Simulation summary

When Sr2TlInBr2Cl4 in P1 is calculated with DFT-LDA (remark: doubtful: it includes the strain energy of another functional's geometry), the mixing energy relative to Sr2TlInBr6 and Sr2TlInCl6 in the R3 structure is 0.200 meV per atom.